Calculated properties

monoclinic As<sub>3</sub>B<sub>5</sub>InP<sub>3</sub> in Cm, #8; r2SCAN meta-GGA; minimum first-shell distance around As: 2.010 Å; maximum first-shell bond length around arsenic: 2.498 Å
La4As2SbBi in P2/m; r2SCAN meta-GGA; minimum first-shell distance around As: 3.120 Å; maximum first-shell bond length around arsenic: 3.138 Å
Ba2CuAuAs2 in C2/m; GGA-PBEsol; minimum first-shell distance around As: 2.442 Å; maximum first-shell bond length around arsenic: 2.623 Å
HfZrTiNi4As3P in No. 6; r2SCAN meta-GGA; minimum first-shell distance around As: 2.358 Å; maximum first-shell bond length around arsenic: 2.771 Å
Fr2AsOF5 in I4mm, at 6 GPa; HSE06 hybrid DFT (remark: doubtful: two programs disagree under PBEsol); minimum first-shell distance around As: 1.646 Å
monoclinic As<sub>4</sub>SSc<sub>6</sub>Te in C2/m, #12; r2SCAN meta-GGA; minimum first-shell distance around As: 2.661 Å; maximum first-shell bond length around arsenic: 2.762 Å
rhombohedral As<sub>5</sub>Ga<sub>3</sub>In<sub>5</sub>Sb<sub>3</sub> in R3m, #160, +1.2% (0001) biaxial strain; r2SCAN meta-GGA (remark: doubtful: the differences between the cells may be largely numerical noise or rounding); minimum first-shell distance around As: 2.461 Å
monoclinic As<sub>3</sub>Mo<sub>2</sub>P<sub>5</sub>W<sub>2</sub> in Cm, #8; r2SCAN meta-GGA; minimum first-shell distance around As: 2.261 Å; maximum first-shell bond length around arsenic: 2.613 Å
monoclinic As<sub>2</sub>Sc<sub>4</sub>Se<sub>3</sub> in C2/m, #12; HSE06 hybrid DFT; minimum first-shell distance around As: 2.545 Å; maximum first-shell bond length around arsenic: 2.659 Å
Ga7P2As3Sb2 in Cm; r2SCAN meta-GGA; minimum first-shell distance around As: 2.452 Å; maximum first-shell bond length around arsenic: 2.487 Å